According to PBEsol, the band of the O-H stretch of OH bonded to Si (one mode per cell) at the reacting site before the step O-SiMe3* + Al2Me6 → O-Al2Me5* + SiMe4 (earlier: SiMe3(NMe2) binds at O-H and loses NMe2 as HNMe2) on α-cristobalite SiO2(101) with 4.9 single silanols per nm² (1.6 nm² cell) (remark: not checked against measurements; rough, from few k-points) has a per-cell infrared absorption intensity summed over x and y in the surface plane of 330 km/mol.